Computed values

Formula & Space group & Functional & Atomic volume [Å^3/atom] \\
\hline
PbNi$_{3}$Ca$_{8}$ & Pm, monoclinic & DFT (PBEsol) & 29.8 \\